DFT results

At the AMSET (on r2SCAN's bands) level, SiSe [Cmc2₁, no. 36] (light: sun, lifetime: 1, gap: HSE06, bands: semilocal) shows an electron mobility μ_n in the solar cell of 62.2 cm²/Vs and a hole drift mobility in the PV cell of 27.0 cm²/Vs.
According to AMSET (on r2SCAN's bands), ordered Mg₀.₅Cd₀.₅Te [P4̄m2, no. 115] has an electron mobility μ_n in the solar cell of 250.2 cm²/Vs and a hole drift mobility in the PV cell of 25.2 cm²/Vs.
According to AMSET (on r2SCAN's bands), CdZn₄Se₄S [Imm2, no. 44] has an electron mobility μ_n in the solar cell of 398.2 cm²/Vs and a hole drift mobility in the PV cell of 36.5 cm²/Vs.
At the AMSET (on r2SCAN's bands) level, CuPN₂ [I4̄2d, no. 122] shows an electron mobility μ_n in the solar cell of 671.5 cm²/Vs and a hole drift mobility in the PV cell of 24.1 cm²/Vs.
According to AMSET (on r2SCAN's bands), SiAs4Se8 [F-43m] has an electron mobility μ_n in the solar cell of 175.1 cm²/Vs and a hole drift mobility in the PV cell of 47.2 cm²/Vs.
At the AMSET (on r2SCAN's bands) level, Li₂Mo₃S₄ [P1, no. 1] shows an electron mobility μ_n in the solar cell of 33.7 cm²/Vs and a hole drift mobility in the PV cell of 12.8 cm²/Vs.
According to AMSET (on r2SCAN's bands), GaN has an electron mobility μ_n in the solar cell of 1656.9 cm²/Vs and a hole drift mobility in the PV cell of 81.7 cm²/Vs.
At the AMSET (on r2SCAN's bands) level, BaCu2Te2 [Pnma] shows an electron mobility μ_n in the solar cell of 46.2 cm²/Vs and a hole drift mobility in the PV cell of 63.7 cm²/Vs.
At the AMSET (on r2SCAN's bands) level, Ba₃InAs₃ [Pnma, no. 62] shows an electron mobility μ_n in the solar cell of 40.5 cm²/Vs and a hole drift mobility in the PV cell of 24.0 cm²/Vs.
According to AMSET (on r2SCAN's bands), InTeSe [P2₁/c, no. 14] has an electron mobility μ_n in the solar cell of 115.4 cm²/Vs and a hole drift mobility in the PV cell of 45.9 cm²/Vs.
According to AMSET (on r2SCAN's bands), SbAs₃Te₆ [Cm, no. 8] (light: sun, lifetime: 1, gap: HSE06, bands: semilocal, shift: 0.19) (remark: with an input set by hand) has an electron mobility μ_n in the solar cell of 164.9 cm²/Vs and a hole drift mobility in the PV cell of 145.9 cm²/Vs.
At the AMSET (on r2SCAN's bands) level, CsY₃Cu₂Te₆ [C2/m, no. 12] shows an electron mobility μ_n in the solar cell of 19.4 cm²/Vs and a hole drift mobility in the PV cell of 37.0 cm²/Vs.
At the AMSET (on r2SCAN's bands) level, InAlSeS₂ [Cmc2₁, no. 36] shows an electron mobility μ_n in the solar cell of 76.8 cm²/Vs and a hole drift mobility in the PV cell of 14.1 cm²/Vs.
According to AMSET (on r2SCAN's bands), ScIn₃Se₆ [R3, no. 146] has an electron mobility μ_n in the solar cell of 354.4 cm²/Vs and a hole drift mobility in the PV cell of 16.5 cm²/Vs.
At the AMSET (on r2SCAN's bands) level, Sr₃Si₂As₄ [C2/c, no. 15] shows an electron mobility μ_n in the solar cell of 55.2 cm²/Vs and a hole drift mobility in the PV cell of 31.0 cm²/Vs.
At the AMSET (on r2SCAN's bands) level, Cs2Pt3Se4 [Fmmm] (light: 520, lifetime: 1, gap: HSE06, bands: semilocal, shift: -0.17) (remark: with an input set by hand) shows an electron mobility μ_n in the solar cell of 7.7 cm²/Vs and a hole drift mobility in the PV cell of 5.4 cm²/Vs.